Simulation summary

| Crystal | Space group | System | Functional | Exothermicity of the H2O uptake reaction [eV per molecule] | Gravimetric H2O uptake in the first step [%] |
|---|---|---|---|---|---|
| AgAsTeO6 | #163 | species: H2O | DFT (r2SCAN) | 0.65 | 13.3 |
| silver mercury aluminum telluride AgHg2AlTe4 | #121 | species: H2O | r2SCAN+rVV10 | 2.18 | 2.6 |